When C12H15Cl2O4P in P21 is calculated with r²SCAN+rVV10 shifted to the HSE06 gap, the refractive index in the long-wavelength limit is 1.67, the clamped-ion dielectric permittivity ε(∞) is 2.80, the 589 nm refractive index is 1.70, the static electronic birefringence is 0.099, the Δn(589 nm) is 0.110 and the Abbe number is 33. We ran r²SCAN+rVV10 on CaZrSb$_{2}$ (calcium zirconium antimonide) in R$\bar{3}$m and found that its perceptual lightness L* is 62, its CIE a* is 5, its CIE b* is -8 and its C* is 10.